First-principles data

BiYbLi in Pnma; r²SCAN+rVV10; formation energy: -0.90 eV/atom
Zn3CuLuTe5 in P3m1; DFT-HSE06; calculated band gap: 1.22 eV
Sr7Br12 in R-3; HSEsol; formation energy: -2.15 eV/atom
UO3 in P212121; DFT-r2SCAN; net magnetic moment: 0.00 μB/atom